Simulation summary

La3YIn4 [P4/mmm] | BLYP | mean density of states in a window of roughly ±0.2 eV centred on EF 0.577 states/eV per atom